BiSbSSe2 (space group Cm) by rVV10 => E_form -0.36 eV per atom
Ti3TeO5 (space group P31m) by r2SCAN+D3(BJ)-ATM => directionally averaged hole effective mass (harmonic mean) 2.185 m_e
In4NAs3 (space group P3m1), at 3 gigapascals by MACE-MPA-0 (machine-learned potential) => lowest ω_opt(Γ) (< 0 if imaginary) 29.28 1/cm
Mg2RbCsAs2 (space group P4mm) by DD-RSH-CAM => calculated band-gap energy 1.94 eV
Zr3CdN4 (space group I4/mmm) by MACE-MPA-0 (machine-learned potential) (remark: without LO-TO splitting) => ω_max(Γ) 466 1/cm
GaAl5 (space group C2) by hybrid DFT (HSE06) => DOS within ~0.4 eV of E_F 0.169 states/eV per atom
CClF3 (space group Cmc2_1) by MACE-MPA-0+D3(BJ) (machine-learned potential) (remark: doubtful: it relaxed to a cell whose proportions differ from the given one's by over 8%; without LO-TO splitting) => ω_max(Γ) 1056 1/cm
K2GeSnBi2 (space group P3m1) by HISS => C33 34.82 GPa, C44 12.18 GPa, Poisson's ratio (Hill) 0.242, polycrystalline longitudinal sound velocity 2.878 km s⁻¹, isotropic aggregate V_S 1.679 km s⁻¹, θ_D from elastic constants 167.4 K